Simulation summary

## α-quartz SiO2(10-10) with 7.6 vicinal silanols per nm², reaction O-H* + Si2Cl6 → O-Si(SiCl3)Cl2* + HCl (first ligand exchange; SiCl3 = trichlorosilyl), slab area 1.31 nm² per cell
HSE06-D3(BJ)//r2SCAN+rVV10 results
remark: not checked against measurements
adsorption energy before reaction (negative if bound): -0.64 eV
reaction energy (from the separated reactants to the separated products): -0.36 eV
reaction energy (from the separated reactants to the separated products, at the best site found): -0.44 eV
reaction energy (from the separated reactants to the adsorbed products, before desorption): -0.41 eV
desorption energy of the gaseous product: 0.05 eV

## aluminum arsenide (F-43m, cubic), recoiling Al atom, single 22.6 eV recoil along [-1 -0.72 0.65] in a 144-atom cell at 0 K, 4-fold As coordination, launched 11° from the vector to a bonded neighbour, initial line of flight passing 0.5 Å from the As atom 2.4 Å ahead
r2SCAN molecular dynamics results
kinetic energy of the struck atom (at 3.56 fs): 21.01 eV
kinetic energy of the struck atom (at 5.43 fs): 18.09 eV
kinetic energy of the struck atom (at 7.48 fs): 12.54 eV
kinetic energy of the struck atom (at 11.64 fs): 2.29 eV
kinetic energy of the struck atom (at 17 fs): 6.07 eV
kinetic energy of the struck atom (at 25.15 fs): 5.58 eV

## interstitial B at the coincidence interface of tetragonal MoSi2(110) with Ru(0001), energetically preferred interstitial position, 1.24 nm² per solute atom, surface-cell ratio 7:19, rotation angle 4.2°, 1.6% and 1.3% strain applied to Ru
DFT-r2SCAN results
remark: not checked against measurements; an idealized interface, with no sites tried inside the Ru
segregation energy from an interstitial site in bulk MoSi2 (negative if bound): -1.75 eV

## amorphous In-Ga-Zn oxide (In:Ga:Zn = 10:1:1), O atom (bonded to 3 In; 2.80 Å from the defect) at an O vacancy holding one H (charge -1; as H on metal; the missing O was bonded to 4 In; nearest metals In at 2.0 Å, In at 2.4 Å, Zn at 2.6 Å, In at 2.8 Å and In at 2.8 Å)
DFT-r2SCAN results
remark: such values missed their lab check; a learned potential made the glass; it may ionize in a larger cell; metals trap two of the electrons, and in HSE06 such forms are almost never as stable as charge +1; includes a lasting rearrangement of the glass
quadrupole coupling C_Q of ¹⁷O: 3.72 MHz
field-gradient asymmetry η: 0.35

## zircon-type hafnium silicate, defect pair of a silicon antisite on the hafnium site and a hafnium vacancy defect, charge -1, spin 1/2, about C1 symmetry, nucleus: Hf with 8 O at 1.98 to 2.36 Å, 2.36 Å from the atom with the most spin
DD-PBE0 on HSE06 geometries results
remark: the isotropic part lacks core polarization
isotropic ¹⁷⁷Hf hyperfine coupling a: -11.8 MHz
axial ¹⁷⁷Hf hyperfine coupling b (A∥ = a + 2b): -0.49 MHz

## alpha-gallium oxide (R-3c, rhombohedral), gallium-site rhenium
DD-RSH-CAM results
remark: spin-orbit coupling matters here, and is left out; less sure for a partly filled d or f shell; the host's gap may be too wide
transition level above valence band (+4/+3): 1.87 eV
transition level below conduction band (+4/+3): 4.03 eV
transition level above valence band (+3/+2): 2.29 eV
transition level below conduction band (+3/+2): 3.60 eV
transition level above valence band (+2/+1): 2.78 eV
transition level below conduction band (+2/+1): 3.11 eV

## subsurface interstitial C under the stepped Ru(10-15) surface, 1.0 C atoms/nm², most stable site up to 2.15 Å deep
RPBE on rescaled rev-vdW-DF2 geometries results
remark: the same calculation in rev-vdW-DF2 missed its lab check on pure metals
absorption energy (C taken from gaseous CH4 minus 2 H2, negative if exothermic): 2.15 eV
energy relative to C on the surface: 0.77 eV

## O vacancy with added NH near the interface of HfO2/SiO2 on Si(001), a-SiO2 region, 0.1 Å from interface 1 (top face of Si(001) facing SiO2)
DFT-r2SCAN results
remark: one site in one model; shallow levels aren't counted
stable charge across the gap of Si: 0.00 e